Calculated properties

HSE06 predicts that interstitial H near the interface of monoclinic ZrO2(001) on amorphous SiO2 (0.4 Å into the amorphous SiO2 from interface 1, bonded to 1 O at charge +1, bonded to 2 Zr at charge -1) (remark: one site in one model; a metastable level; the H stays a proton, with its electrons on the stack's own atoms; this method missed its lab check) has an optical level for charge 0 to +1, above the valence-band maximum of monoclinic ZrO$_{2}$ of 4.01 eV, an E$_{relax}$ after vertical transition (0 → +1) of 1.01 eV and a 1D configuration coordinate offset ΔQ, charge states +1/0 of 2.5 amu^½ Å.